Sc2WOs3(11-22) surface (space group P6_3/mmc, No. 194) was studied in DFT-LDA, where its surface energy equals 2.83 J/m². Within r²SCAN, Ni2O3(0001) surface (space group R-3c, No. 167) is found to have a surface energy of 0.90 J/m². Within HSE06 with spin-orbit coupling where it matters, at 300 K, HgPt3S4 (space group P2_1/c, No. 14) (carriers: electrons) is found to have a density-of-states mass of the electrons in HSE06 of 1.59 mₑ. YIrTe (space group F-43m, No. 216) was studied in r2SCAN+rVV10, where its volume equals 22.9 Å³ per atom. Within r2SCAN with spin-orbit coupling, PtS (space group P4_2/m, No. 84) is found to have an inversion energy by r2SCAN (negative if inverted) of 0.41 eV. LiPd3H4 (space group Pbam, No. 55) was studied in isotropic Eliashberg theory in r2SCAN, where its superconducting temperature by isotropic Eliashberg theory equals 0.5 K. Within AMSET (on r2SCAN's bands), spinel CdAl2O4 (space group Fd-3m) (wavelength: 213, thickness: 1000, diameter: 30, bias: 2, gap: HSE06, bands: semilocal, hole mobility: 2) (remark: with an input set by hand) is found to have a mobility of electrons in the photodiode of 242.2 cm²/(V s). Within r2SCAN0, pyrochlore Sc2Si2O7 (space group Fd-3m) is found to have a magnetic moment of 0.00 μB per atom.